Within vdW-DF, LaCuAl₅ [P4/mmm] is found to have a volume of 20.6 Å³/atom.
Pd₂InHf [Cmmm] was studied in r2SCAN meta-GGA, where its density of states within about 0.4 eV of the Fermi level equals 0.450 states/eV per atom.
Within r2SCAN meta-GGA, Sr3Y2Ag2O5Se2 [I4/mmm] is found to have an electron effective mass of 0.32 m_e.
Within DFT-LDA, Sn₂O₃ [R-3] (-1.2% biaxial strain parallel to (0001)) (remark: doubtful: it relaxed to a cell whose proportions differ from the given one's by over 8%) is found to have an energy relative to the unstrained cell of 2.565 meV/atom and a mean in-plane stress, positive in tension of -2.144 GPa.
HfSnS₂Te₂ [P3m1] was studied in optB88-vdW, where its volume equals 28.3 Å³/atom.
ordered In₀.₅Al₁.₅Ru [P4/mmm] was studied in r2SCAN meta-GGA (remark: without LO-TO splitting), where its highest zone-center phonon equals 448 cm-1.
NbRhCu4 [F-43m] (at 9 GPa) was studied in HSE12, where its density of states within about 0.2 eV of the Fermi level equals 0.100 states/eV per atom.
MnZn₅ [Cmmm] was studied in r2SCAN meta-GGA, where its density of states within about 0.2 eV of the Fermi level equals 0.298 states/eV per atom, its spin polarisation near the Fermi level equals -27.20 % and its largest spin moment on one atom equals 3.659 μB.
Sc₆WO₁₂ [R-3] (+5.4% shear deformation between [1-100] and [0001]) was studied in r2SCAN meta-GGA, where its energy relative to the unstrained cell equals 10.33 meV/atom and its shear stress equals 5.411 GPa.
Na₂ScCl₅ [P4/mmm] was studied in N12-SX, where its calculated band gap equals 4.69 eV.
Mg3ZnS2SeTe [Pm] was studied in AM05 (remark: doubtful: it includes the strain energy of another functional's geometry), where its formation energy equals -1.03 eV/atom.
Ga4AlSb5 [Imm2] was studied in r2SCAN meta-GGA, where its longest distance from Sb to its first shell of neighbours equals 2.673 Å.
RuCd₂ [P4/mmm] (fixed RuIn₂ cell) was studied in PBEsol+SOC, where its density of states within about 0.2 eV of the Fermi level equals 0.841 states/eV per atom.
TiAlMoNi [Cmm2] was studied in MACE-MPA-0 (machine-learned potential), where its highest zone-centre vibration of the computed cell equals 277.8 cm⁻¹.
MgCdSnSe2S [Cm] was studied in r2SCAN meta-GGA (remark: doubtful), where its electron effective mass equals 0.26 m_e.
SnZn3TeSe3 [Pm] was studied in DFT (PBEsol), where its electron effective mass equals 0.27 m_e.
ordered ZnSe₀.₂Te₀.₈ [I-4m2] was studied in HSE06 hybrid DFT, where its calculated band gap equals 2.09 eV.
Within r2SCAN+D3(BJ)-ATM, GaAsO₃ [R3m] is found to have a volume of 12.3 Å³/atom.
Ge2Si [Imm2] (-1.5% uniaxial strain along [001]) was studied in r2SCAN meta-GGA, where its energy relative to the unstrained cell equals 1.848 meV/atom and its uniaxial stress, positive in tension equals -1.709 GPa.
Within WC, IrGe₂ [Fm-3m] is found to have a density of states within about 0.2 eV of the Fermi level of 0.404 states/eV per atom.
Within BEEF-vdW, TiMoReS₆ [Cm] is found to have a density of states within about 0.2 eV of the Fermi level of 0.205 states/eV per atom.
SrCaZn₂Te₂O₁₀ [C2] was studied in DFT (PBEsol), where its electron effective mass equals 0.35 m_e.
HgTlAs3O6 [R3] was studied in vdW-DF, where its formation energy equals -1.01 eV/atom.
PdNiCuGa [I-4m2] was studied in DFT (PBEsol), where its density of states within about 0.2 eV of the Fermi level equals 0.294 states/eV per atom, its mean Fermi velocity equals 8.046 10⁵ m/s, its shear modulus (Hill average) equals 63.11 GPa, its Young's modulus (Hill average) equals 170.1 GPa, its elastic constant C11 equals 243.3 GPa and its elastic constant C12 equals 149.5 GPa.
Within rVV10, WTlOBr₄ [C2/m] (+0.8% biaxial strain parallel to (100)) is found to have a lowest optical phonon at the zone centre (negative if imaginary) of 26.56 cm⁻¹.
ordered Ge₂.₅Si₁.₅C₃ [Cm] was studied in DFT (PBEsol), where its density of states within about 0.4 eV of the Fermi level equals 0.103 states/eV per atom, its shear modulus (Hill average) equals 92.54 GPa, its Young's modulus (Hill average) equals 231.9 GPa, its Poisson's ratio (Hill average) equals 0.253, its Vickers hardness (empirical estimate) equals 13.97 GPa and its longitudinal speed of sound in a polycrystal equals 7.595 km/s.
BaZn4GeSi2 [P4/mmm] was studied in PET-OMat-S (machine-learned potential), where its volume equals 20.0 Å³/atom.
YPd₂Al [P6₃/mmc] (under 9 GPa pressure) was studied in PET-OMAD-S (machine-learned potential), where its lowest optical phonon at the zone centre (negative if imaginary) equals 89.55 cm⁻¹.
Within r2SCAN meta-GGA, HgNi [Pm-3m] (-2.25% biaxial strain parallel to (001)) is found to have a lowest optical phonon at the zone centre (negative if imaginary) of 169.7 cm⁻¹.
Within r2SCAN meta-GGA, K2TeCl4 [I4/mmm] is found to have a calculated smallest direct gap of 2.425 eV.
Within r2SCAN meta-GGA, HfAlC₂ [P4/mmm] is found to have a resistivity at 300 K of 25.5 μΩ cm.
Within DSH, LiKHgTe [F-43m] is found to have a calculated smallest direct gap of 1.735 eV.